KAg2VCl6 (space group R3) / r²SCAN+U+rVV10 / density-of-states mass of conduction electrons 3.4 m0 / electron effective density of states (Nc) at 300 K 1.5e+20 cm⁻³ / splitting between the lowest CB and the next like-spin CB 1.54 eV / ΔE from CBM to opposite-spin CBM 1.23 eV / hole mass 5.1 m0 / hole DOS mass m_dh 11 m0
Cu5SnP (space group P4/mmm) / r2SCAN / rigidity modulus 45.2 GPa / Young modulus 121 GPa / Poisson's coefficient ν 0.34 / ρ_calc 8.02 g/cm^3 / bulk modulus B 127 GPa / universal anisotropy 0.19